Computed values

r2SCAN meta-GGA run on trigonal Ni25Y3 [#164] finished: E_f = -0.1 eV/atom
r²SCAN+U+rVV10 run on trigonal ThPo2 [#164] finished: density ρ = 8.55 g cm⁻³, E_hull (compound itself excluded from the hull) = 53 meV atom⁻¹
r2SCAN meta-GGA run on rhombohedral Al9Ni9Ca [#160], (0001) surface plane, NM calculation finished: E_surf = 0.9 J/m^2
HSE06 hybrid DFT run on Li12SbAs3 [Pm-3m] finished: average volume per atom = 15 Å3/atom
derived from a search for surface states (r²SCAN) run on tetragonal Sn2CdBeP4 [#82] (remark: may differ on a face or cut of like energy) finished: surface band gap as a percentage of the bulk gap at the semi-local level = 59 %
r²SCAN+U run on PbCu7W8O32 [C2] finished: average volume per atom = 11 Å3/atom
r2SCAN meta-GGA run on Co12Zn3InN3 [P4mm] (remark: the magnetic order is undecided) finished: largest local moment = 1.93 μ_B, saturation magnetization = 0.00 T, abs(P(E_F)) = 0.00 %, energy of the lowest non-ferromagnetic order relative to the ferromagnetic state = -9 meV per magnetic atom
G0W0 with the Wannier-Mott model (from r²SCAN) run on orthorhombic GaMg2AgSe4 [#31] (remark: with the binding by the Wannier-Mott model) finished: computed optical band gap (G0W0-BSE) = 2.97 eV, G0W0-BSE energy of the first direct exciton = 2.97 eV